| Formula | Space group | System | Theory | Remark | Calculated electronic band gap [eV] | observed |
|---|---|---|---|---|---|---|
| chalcopyrite CuGaS2 | I-42d | +1.5% biaxial strain in the (001) plane | DFT-HSE06 | doubtful: two programs disagree under PBEsol | 2.1 | unstrained CuGaS2 (chalcopyrite, I-42d): band gap 2.44 eV |
| InAl4Sb4As | R3m | - | DFT-HSE06 | - | 0.5 | - |
| SrPbTi2O6 | No. 25 | - | LC-ωPBE | - | 8.4 | Pb0.5Sr0.5TiO3 (alloy): optical gap 3.55 eV (film) |
| pyrite-type PbO2 | No. 205 | - | SG4 | - | 0.0 | PbO2 (β, P42/mnm): optical gap 1.7 eV |
| K3Na3Sb2AsH3 | R3 | - | DSH | - | 2.0 | - |
| InAl3AsSb3 | R3m | - | SCAN | - | 0.7 | - |
| GaB3N4 | No. 6 | - | DFT-HSE06 | - | 3.7 | - |
| FrCsRhF5 | No. 47 | - | DFT-PBEsol | doubtful: the gap is so narrow that the bands may be crossed or inverted | 0.1 | - |
| Hf2ZrPt3Zn3 | Amm2 | - | rSCAN | - | 0.0 | - |
| CuGe4SSe4 | R3m | - | DFT (LDA) | - | 0.0 | - |
| Sr2Cu2In | Immm | - | BEEF-vdW | - | 0.0 | - |
| InAlTe3 | No. 12 | - | BEEF-vdW | - | 0.5 | - |